Simulation summary

compound  case  method  remark  change in the ferromagnetic slab's spin moment on coating [μB per molecule]
(0001) face of bare cobalt  ordered monolayer of the carboxylic acid C5H10O2 (R-COOH → RCOO* + ½ H2, R = butyl), surface density 3.81 molecules per nm², 1 in each cell  r2SCAN+rVV10 on rev-vdW-DF2 geometries  not checked against measurements; uncertain by about 0.2 μB  0.4